Calculated properties

Compound; Symmetry; Method; Result
HfNb4Sb4; I4/m, #87; r2SCAN meta-GGA; "per-atom electron population of the occupied Sb(5p) states 3.3; occupied Sb 5p band center relative to the Fermi level -3.09 eV"
La2Zn3Ge; Fmmm, #69; r2SCAN meta-GGA; "per-atom electron population of the occupied Ge(4s) states 1.5; occupied Ge 4s band center relative to the Fermi level -8.42 eV; per-atom electron population of the occupied Ge(4p) states 3.4; occupied Ge 4p band center relative to the Fermi level -2.17 eV"
Fe3Pd6Au; P2_1/m, #11; r2SCAN meta-GGA; "per-atom electron population of the occupied Fe(3d) states 6.4; occupied Fe 3d band center relative to the Fermi level -3.94 eV; per-atom electron population of the occupied Pd(4d) states 9.4; occupied Pd 4d band center relative to the Fermi level -3.10 eV; per-atom electron population of the occupied Au(5d) states 9.7; occupied Au 5d band center relative to the Fermi level -4.41 eV"
Y2RuGa3; R-3m, #166; r2SCAN meta-GGA; "per-atom electron population of the occupied Ga(4p) states 2.3; occupied Ga 4p band center relative to the Fermi level -3.15 eV"
C8H6AgN3; P2_1/c, #14; r2SCAN+rVV10; "per-atom electron population of the occupied H(1s) states 0.7; normalized first moment of the occupied H 1s projected density of states about the VBM -6.92 eV"
BaSrGa2Si2; P6_3/mmc, #194; r2SCAN meta-GGA; "per-atom electron population of the occupied Si(3p) states 3.3; occupied Si 3p band center relative to the Fermi level -3.05 eV"
Ca2SeF2; I4/mmm, #139; r2SCAN meta-GGA; "per-atom electron population of the occupied Se(4p) states 5.4; normalized first moment of the occupied Se 4p projected density of states about the VBM -1.56 eV; per-atom electron population of the occupied F(2p) states 5.8; normalized first moment of the occupied F 2p projected density of states about the VBM -5.82 eV"
Rb2Y2NpS6; C2/m; r2SCAN+rVV10; "per-atom electron population of the occupied S(3p) states 4.8; normalized first moment of the occupied S 3p projected density of states about the VBM -1.83 eV"
C8H23AgN2O5; P-1; r2SCAN+rVV10; "per-atom electron population of the occupied Ag(4d) states 9.8; normalized first moment of the occupied Ag 4d projected density of states about the VBM -1.94 eV; per-atom electron population of the occupied C(2p) states 2.8; normalized first moment of the occupied C 2p projected density of states about the VBM -5.41 eV; per-atom electron population of the occupied O(2p) states 4.9; normalized first moment of the occupied O 2p projected density of states about the VBM -4.29 eV"
Y6PdTe5; C2/m; r2SCAN+rVV10; "per-atom electron population of the occupied Te(5p) states 4.6; occupied Te 5p band center relative to the Fermi level -4.15 eV"
BaNp(PO4)2; C2/c, #15; r2SCAN+U; "per-atom electron population of the occupied Ba(5p) states 6.0; normalized first moment of the occupied Ba 5p projected density of states about the VBM -10.58 eV; per-atom electron population of the occupied Np(6d) states 1.4; normalized first moment of the occupied Np 6d projected density of states about the VBM -4.17 eV; per-atom electron population of the occupied Np(5f) states 3.6; normalized first moment of the occupied Np 5f projected density of states about the VBM -0.66 eV"
Ca3AgAu; Pm, #6; r2SCAN meta-GGA; "per-atom electron population of the occupied Ag(4d) states 9.9; occupied Ag 4d band center relative to the Fermi level -5.09 eV; per-atom electron population of the occupied Au(5d) states 9.9; occupied Au 5d band center relative to the Fermi level -4.90 eV"
Sr7Sb3N2; I4/mmm, #139; r2SCAN+rVV10; "per-atom electron population of the occupied Sb(5s) states 1.8; occupied Sb 5s band center relative to the Fermi level -7.84 eV; per-atom electron population of the occupied Sb(5p) states 4.9; occupied Sb 5p band center relative to the Fermi level -0.94 eV; per-atom electron population of the occupied N(2p) states 4.8; occupied N 2p band center relative to the Fermi level -0.91 eV"
Rh2ZrIn; I4/mmm, #139; r2SCAN meta-GGA; "per-atom electron population of the occupied Rh(4d) states 8.4; occupied Rh 4d band center relative to the Fermi level -2.84 eV; per-atom electron population of the occupied Zr(4d) states 2.9; occupied Zr 4d band center relative to the Fermi level -3.06 eV; per-atom electron population of the occupied In(5s) states 1.1; occupied In 5s band center relative to the Fermi level -6.73 eV"
Na2ZnPH; P21/m; r2SCAN meta-GGA; "per-atom electron population of the occupied Zn(3d) states 10; normalized first moment of the occupied Zn 3d projected density of states about the VBM -6.98 eV; per-atom electron population of the occupied P(3p) states 4.8; normalized first moment of the occupied P 3p projected density of states about the VBM -1.87 eV; per-atom electron population of the occupied H(1s) states 1.6; normalized first moment of the occupied H 1s projected density of states about the VBM -3.89 eV"
LaOTeS2; P4/nmm, #129; r2SCAN meta-GGA; "per-atom electron population of the occupied La(5d) states 1.2; occupied La 5d band center relative to the Fermi level -3.57 eV; per-atom electron population of the occupied La(4f) states 0.2; occupied La 4f band center relative to the Fermi level -2.68 eV; per-atom electron population of the occupied O(2p) states 4.7; occupied O 2p band center relative to the Fermi level -3.09 eV"
Zr2FePdCu2In2; P-4m2, #115; r2SCAN meta-GGA; "per-atom electron population of the occupied Cu(3d) states 9.7; occupied Cu 3d band center relative to the Fermi level -3.28 eV; per-atom electron population of the occupied In(5s) states 1.2; occupied In 5s band center relative to the Fermi level -6.47 eV; per-atom electron population of the occupied In(5p) states 2.7; occupied In 5p band center relative to the Fermi level -2.90 eV"
Co3Pt; Pmm2, #25; r2SCAN meta-GGA; "per-atom electron population of the occupied Co(3d) states 7.7; occupied Co 3d band center relative to the Fermi level -2.71 eV; per-atom electron population of the occupied Pt(5d) states 9.0; occupied Pt 5d band center relative to the Fermi level -4.28 eV"
TiCoGe; P-62m; r2SCAN meta-GGA; "per-atom electron population of the occupied Ti(3d) states 3.0; occupied Ti 3d band center relative to the Fermi level -2.49 eV; per-atom electron population of the occupied Co(3d) states 7.9; occupied Co 3d band center relative to the Fermi level -2.46 eV; per-atom electron population of the occupied Ge(4s) states 1.4; occupied Ge 4s band center relative to the Fermi level -9.84 eV"
TaNb6Ge; R-3m, #166; r2SCAN meta-GGA; "per-atom electron population of the occupied Ge(4p) states 2.9; occupied Ge 4p band center relative to the Fermi level -3.41 eV"
A15 Nb3Ga; Pm-3n, #223; r2SCAN meta-GGA; "per-atom electron population of the occupied Nb(4d) states 4.2; occupied Nb 4d band center relative to the Fermi level -1.91 eV; per-atom electron population of the occupied Ga(4s) states 1.0; occupied Ga 4s band center relative to the Fermi level -7.09 eV; per-atom electron population of the occupied Ga(4p) states 2.3; occupied Ga 4p band center relative to the Fermi level -2.70 eV"
Na2InVCl6; P1; r2SCAN+U+rVV10; "per-atom electron population of the occupied In(5s) states 1.9; normalized first moment of the occupied In 5s projected density of states about the VBM -2.10 eV; per-atom electron population of the occupied In(5p) states 0.8; per-atom electron population of the occupied V(3d) states 3.4; normalized first moment of the occupied V 3d projected density of states about the VBM -2.38 eV; per-atom electron population of the occupied Cl(3p) states 5.5"
K2Cl3F6; P-1, #2; r2SCAN meta-GGA; "per-atom electron population of the occupied K(3p) states 6.0; normalized first moment of the occupied K 3p projected density of states about the VBM -11.02 eV; per-atom electron population of the occupied Cl(3p) states 4.4; normalized first moment of the occupied Cl 3p projected density of states about the VBM -2.74 eV; per-atom electron population of the occupied F(2p) states 5.4; normalized first moment of the occupied F 2p projected density of states about the VBM -3.28 eV"
V2RhPt; P4/mmm, #123; r2SCAN meta-GGA; "per-atom electron population of the occupied V(3d) states 3.8; occupied V 3d band center relative to the Fermi level -1.84 eV; per-atom electron population of the occupied Rh(4d) states 8.3; occupied Rh 4d band center relative to the Fermi level -3.10 eV; per-atom electron population of the occupied Pt(5d) states 8.8; occupied Pt 5d band center relative to the Fermi level -4.32 eV"
Ba2AuIn5; Cmcm; r2SCAN meta-GGA; "per-atom electron population of the occupied Ba(5p) states 5.9; occupied Ba 5p band center relative to the Fermi level -14.09 eV; per-atom electron population of the occupied Au(5d) states 9.7; occupied Au 5d band center relative to the Fermi level -4.51 eV; per-atom electron population of the occupied In(5s) states 1.3; occupied In 5s band center relative to the Fermi level -5.46 eV"
CeTa3O9; C2/m, #12; r2SCAN+U; "per-atom electron population of the occupied Ce(5d) states 1.0; normalized first moment of the occupied Ce 5d projected density of states about the VBM -5.15 eV; per-atom electron population of the occupied Ce(4f) states 1.2; normalized first moment of the occupied Ce 4f projected density of states about the VBM -0.28 eV; per-atom electron population of the occupied Ta(5d) states 2.3; normalized first moment of the occupied Ta 5d projected density of states about the VBM -6.01 eV"
K3GdCl6; P21/c; r2SCAN+rVV10; "per-atom electron population of the occupied K(3p) states 6.0; normalized first moment of the occupied K 3p projected density of states about the VBM -10.94 eV; per-atom electron population of the occupied Gd(5d) states 1.6; per-atom electron population of the occupied Gd(4f) states 7.1; normalized first moment of the occupied Gd 4f projected density of states about the VBM -2.68 eV; per-atom electron population of the occupied Cl(3p) states 5.6"
TbCoO3; Pnma; r2SCAN+U; "per-atom electron population of the occupied Tb(5d) states 1.2; normalized first moment of the occupied Tb 5d projected density of states about the VBM -3.11 eV; per-atom electron population of the occupied Co(3d) states 7.1; normalized first moment of the occupied Co 3d projected density of states about the VBM -2.19 eV; per-atom electron population of the occupied O(2p) states 4.9; normalized first moment of the occupied O 2p projected density of states about the VBM -2.60 eV"
La2Cu3AuSn4; P-4m2, #115; r2SCAN meta-GGA; "per-atom electron population of the occupied Au(5d) states 9.6; occupied Au 5d band center relative to the Fermi level -5.16 eV; per-atom electron population of the occupied Sn(5s) states 1.4; occupied Sn 5s band center relative to the Fermi level -7.64 eV; per-atom electron population of the occupied Sn(5p) states 3.0; occupied Sn 5p band center relative to the Fermi level -2.96 eV"
Y6PtAg5; Cmmm, #65; r2SCAN meta-GGA; "per-atom electron population of the occupied Y(4d) states 2.1; occupied Y 4d band center relative to the Fermi level -2.07 eV; per-atom electron population of the occupied Pt(5d) states 9.0; occupied Pt 5d band center relative to the Fermi level -3.50 eV; per-atom electron population of the occupied Ag(4d) states 9.7; occupied Ag 4d band center relative to the Fermi level -5.26 eV"
CuHg2GaTe4; I-4, #82; r2SCAN+rVV10; "per-atom electron population of the occupied Ga(4p) states 1.9; per-atom electron population of the occupied Te(5s) states 1.8; normalized first moment of the occupied Te 5s projected density of states about the VBM -11.63 eV; per-atom electron population of the occupied Te(5p) states 4.6; normalized first moment of the occupied Te 5p projected density of states about the VBM -2.98 eV"
MnRh3Al2; P4/mmm; r2SCAN meta-GGA; "per-atom electron population of the occupied Mn(3d) states 5.5; occupied Mn 3d band center relative to the Fermi level -2.66 eV; per-atom electron population of the occupied Rh(4d) states 8.5; occupied Rh 4d band center relative to the Fermi level -2.89 eV; per-atom electron population of the occupied Al(3p) states 2.1; occupied Al 3p band center relative to the Fermi level -4.21 eV"